First-principles data

monoclinic ZnWO<sub>4</sub>, B atom occupying a Zn lattice site, 1 in 4 by r²SCAN+rVV10 => net spin moment of the cell 1 μB, largest spin moment on one atom 0.432 μB
Li2CrO2F (P-3m1), Zn substituting for Li, 1 in 8 by PBEsol (remark: not the ground state) => net spin moment of the cell 11 μB, largest spin moment on one atom 2.342 μB
Rb2ZnAsH (P21/m), substitutional Ga on the Zn site (Ga_Zn), 1 in 6 by r2SCAN => net spin moment of the cell 1 μB, largest spin moment on one atom 0.045 μB
In2Si2O7 (Fd-3m), Co substituting for Si, 1 in 8 by PBEsol => net spin moment of the cell 1 μB, largest spin moment on one atom 0.684 μB